First-principles data

Formula; Space group; Case; Theory; Remark; Result
alpha-quartz SiO2; -; substitutional Pd impurity at the Si site (PdSi), net magnetization 2 μB (q = 0), 1 μB (q = -1), metastable geometry for q = -1; HISS; "the spin is unsure; a lower state was found"; "ΔQ (0/-1) 3.60 amu^½ Å; maximum atomic displacement between charge states 0 and -1 0.32 angstrom"
β-Si3N4; P63/m; substitutional As impurity at the N site (AsN), at the N site with 3 Si neighbors (average distance 1.74 Å), spin moment 1 μB in the +1 charge state and 0 μB in the 0 charge state, with the +1 charge state in a metastable structure; r2SCAN; one charge is never the lowest (negative U); "ΔQ (+1/0) 2.75 amu^½ Å; maximum atomic displacement between charge states +1 and 0 0.41 angstrom"
monoclinic HfO2; P21/c; Ru interstitial defect (Ru_i), spin state with total moment 2 μB for defect charge +2 and 1 μB for defect charge +1; DD-r²SCAN; the spin is unsure; "ΔQ (+2/+1) 1.80 amu^½ Å; maximum atomic displacement between charge states +2 and +1 0.08 angstrom"
diamond-cubic Ge; Fd-3m; defect pair of substitutional N and substitutional Si (NGe–SiGe), spin state with total moment 1 μB for defect charge 0 and 0 μB for defect charge -1; DD-r²SCAN; -; "ΔQ (0/-1) 3.54 amu^½ Å; maximum atomic displacement between charge states 0 and -1 0.29 angstrom"
near-interfacial oxygen vacancy in the Si4O5N2/Si(001) system; -; at a depth of 3.4 Å in amorphous Si4O5N2 from interface 2, 2-fold coordinated by Si; HSE06; "one site in one model; a metastable level; this method missed its lab check; includes rebonding"; ΔQ (+2/+1) 5.6 amu^½ Å
α-GaN; -; substitutional Mn impurity at the Ga site (MnGa), spin state with total moment 3 μB for defect charge +1 and 4 μB for defect charge 0; HSE06; -; "ΔQ (+1/0) 1.33 amu^½ Å; maximum atomic displacement between charge states +1 and 0 0.13 angstrom"
near-interface arsenic dangling bond (backed by two gallium atoms and one aluminum atom) in a stack of Al2O3 on arsenic-terminated GaAs(001); -; GaAs side of interface 2 with Al2O3 (lower GaAs(001) face, As-terminated), distance 1.0 Å; HSE06; "one site in one model; this method failed its lab check on Si and SiC; includes rebonding"; ΔQ (+1/-1) 16.2 amu^½ Å
an O vacancy near the interface of amorphous HfO2 on amorphous InGaZnO4; -; 6.3 Å into the amorphous InGaZnO4 from interface 1, at a site bonded to 2 Ga + 1 In; HSE06; "one site in one model; the glass itself may hold the carrier; a nearby site is lower; a lower state of another sort isn't counted; includes a wider rearrangement of the stack; not converged with the cell's size; a lower structure may be missing; this method missed its lab check; includes rebonding"; ΔQ (+2/0) 30.0 amu^½ Å
4H-SiC; -; native Si interstitial (Si_i), net magnetization 0 μB (q = +4), 1 μB (q = +3), metastable geometry for q = +4; HISS; "one charge is never the lowest (negative U); an unsure charge correction"; "ΔQ (+4/+3) 1.03 amu^½ Å; maximum atomic displacement between charge states +4 and +3 0.11 angstrom"
zinc-blende GaAs; F-43m; As vacancy (VAs), spin state with total moment 0 μB for defect charge +3 and 1 μB for defect charge +2; HISS; one charge is never the lowest (negative U); "ΔQ (+3/+2) 4.39 amu^½ Å; maximum atomic displacement between charge states +3 and +2 0.27 angstrom"
oxygen interstitial close to the amorphous HfO2/amorphous SiO2 interface; -; 1.8 Å into the amorphous HfO2 from interface 2, bonded to 4 Hf at charge +2, bonded to 2 Hf + 1 Si at charge -2; HSE06; "one site in one model; a metastable level; includes a wider rearrangement of the stack; the defect moves or rebonds away from this site; not converged with the cell's size; this method missed its lab check; includes rebonding"; ΔQ (+2/+1) 5.1 amu^½ Å
indium gallium zinc oxide InGaZnO4; P2/m; defect pair of a substitutional Li impurity at the Zn site and an In vacancy (LiZn–VIn), ordered cation arrangement, at the In site with 6 O nearest neighbours, mean distance 2.19 Å, net magnetization 3 μB in charge state +1 and 2 μB in charge state 0; DD-r²SCAN; the same atoms are lower as another defect; "ΔQ (+1/0) 3.23 amu^½ Å; maximum atomic displacement between charge states +1 and 0 0.20 angstrom"